First-principles data

## wurtzite aluminum nitride [P6<sub>3</sub>mc, hexagonal], Zr substitutional on Al, charge -1, spin 1, about C3v symmetry, nucleus: Al with 4 N at 1.85 to 1.92 Å, 3.35 Å from the atom with the most spin, mean of 3 alike
HSE results
remark: the isotropic part lacks core polarization
principal ²⁷Al hyperfine coupling of smallest magnitude: 3.43 MHz
intermediate-magnitude principal value of the ²⁷Al hyperfine tensor: 3.77 MHz
largest-magnitude principal component of A(²⁷Al): 4.38 MHz